LDA predicts that an antiparallel Bi2Se3/InSe heterobilayer with AbbA AcBaC stacking (Bi2Se3 on top) (registry given bottom first, anions in caps, strained to a shared lattice constant a) (remark: not checked against measurements) has an energy relative to AbbA BaCbA stacking of 80.67 meV per unit cell, a vertical distance between the nearest atomic planes of adjacent layers of 3.544 Å and a potential step (top vacuum minus bottom vacuum) of -64.5 mV.

rev-vdW-DF2//r2SCAN+rVV10 gives the reaction MoCl5 → MoCl4* + Cl* at a full inhibitor layer of 1-hexyne (bound by BuCCH → C6H9* + ½ H2; 5.4 per nm²) on clean W(110) surface (1.48 nm² supercell) (remark: not checked against measurements; an unconfirmed saddle; the adsorbed precursor is ionized, so this holds only at about one per cell; the top may be a constrained point on the way into the layer) an activation energy from the adsorbed state of 1.77 eV.